First-principles data

formula & symmetry & method & remark & mixing energy relative to NbCr$_2$ and NbMo$_2$ in the Fd$\bar{3}$m structure [meV per atom] \\
\hline
MoCr$_3$Nb$_2$ & R$\bar{3}$m & optB88-vdW & doubtful: it includes the strain energy of another functional's geometry & 21.92 \\